Formula, Symmetry, Method, Mean atomic volume [A^3/atom]
Au2Ti8C3N3, P-3m1, DFT (r2SCAN), 12
Ca4Ru, Ibam, r²SCAN+rVV10, 34
GaSiTe3, P-31m, r²SCAN+rVV10, 29
Pa2ScTl3Te6, C2/m, r²SCAN+rVV10, 33
Na2Y3Te4O12Cl3, C2/c, DFT (r2SCAN), 16
PtRuCaSi2, I-4m2, DFT (r2SCAN), 17
Zn4Ir3, P63/m, DFT (r2SCAN), 14
Cu3Sc3Sb4, I-43d, DFT (r2SCAN), 20
Th3Cr2N6, I4/mmm, DFT (r2SCAN), 13
Ni2La6Ge, Immm, DFT (r2SCAN), 29
BaMg10Au2, Fmmm, DFT (r2SCAN), 23
Co4TaTi3, R-3m, DFT (r2SCAN), 14